Calculations on a two-dimensional structure of SbSeCl (space group P2$_1$/m) (3 ML) with EV93 yield an electron affinity of 4.38 eV.
Calculations on Co substituting for Ir (next to 4 In and 8 Ir) in Ir6InAl (space group P4/mmm) (1 in 24) with GGA-PBEsol yield a substitution energy of 0.15 eV.
With r²SCAN, we obtain for the CuSc$_2$S(110) surface (space group Cmcm) (10.5-Å-thick slab) a surface energy of 1.49 J/m².
With r²SCAN+rVV10, we obtain for Cd$_4$Mg$_2$Se$_5$Te (space group Cm) a calculated band gap of 1.31 eV.
With sX-LDA, we obtain for the N$_\text{S}$ defect in a sheet of ordered GaSe$_{0.5}$S$_{0.5}$ (1 of 8 replaced) (remark: doubtful) a calculated widest gap near the Fermi level of 1.160 eV.
Calculations on the Ag$_\text{Au}$ defect (7-fold site) in Sn$_2$Au$_3$Sb$_2$ (space group C2/m) (1 of 12 replaced) with MS1 (remark: doubtful: it includes the strain energy of another functional's geometry) yield a substitution energy of 0.57 eV.
With r²SCAN+rVV10, we obtain for the CrSrBaO$_4$(110) surface (space group P2$_1$/m) (8.0-Å-thick slab) a magnetic moment of 0.29 μB per atom.
Calculations on the (100) surface of InAl2As3 (space group Cmc21) (12.3 Å film) with SCAN+rVV10 yield an electron affinity of 3.89 eV.